| Compound | Space group | Case | Functional | Remark | Result |
|---|---|---|---|---|---|
| magnesium carbodiimide | R3̄m | Pd atom occupying a Mg lattice site, substitution level 1/16 | RS-DDH | doubtful | computed widest band gap in the vicinity of the Fermi level 3.583 eV |
| Mg₈B₃₁Ge | P1 | - | r²SCAN+rVV10 | - | computed widest band gap in the vicinity of the Fermi level 0.329 eV; computed occupied-unoccupied gap 0.000 eV |